Computed values

| formula | space group | method | result | observed |
|---|---|---|---|---|
| HfI4Zr | Pm, monoclinic | HSE06 | theoretical least direct gap 0.92 eV; density 5.93 g/cm³; energy above competing phases 47 meV/atom | - |
| CsSn2O3F3 | F222 | r2SCAN | theoretical least direct gap 2.67 eV | - |
| AgF6MoRb2 | Fm-3m, cubic | r2SCAN+U | theoretical least direct gap 3.12 eV | - |
| GdLuO3 | R-3 | HSE06 | theoretical least direct gap 5.83 eV | - |
| Ba2F6Mg | I4/mmm, tetragonal | HSE06 | theoretical least direct gap 9.03 eV | - |
| Li2SiO3 | Cc | HSE06 | theoretical least direct gap 7.28 eV; density 2.53 g/cm³; energy above competing phases 37 meV/atom | Li2SiO3 (Cmc21): density 2530 kg/m³ (298 K, theoretical density) |
| MnO6RhSr2 | Cmc21, orthorhombic | r2SCAN | theoretical least direct gap 0.13 eV | - |
| BaH2 | P42/mnm, tetragonal | HSE06 | theoretical least direct gap 2.95 eV | - |
| SrZnOSe | P63mc | HSE06 | theoretical least direct gap 3.19 eV | - |
| AuBiNa2 | Cmcm, orthorhombic | HSE06 | theoretical least direct gap 0.68 eV | - |
| CrF6MgRb2 | P4/mbm, tetragonal | r2SCAN+U | theoretical least direct gap 1.77 eV | - |
| F6PbZr | Cmme, orthorhombic | PBE0 | theoretical least direct gap 7.23 eV; theoretical band gap with spin-orbit coupling 6.70 eV; density 5.99 g/cm³; energy above competing phases -17 meV/atom | density 5.9 g/cm³ |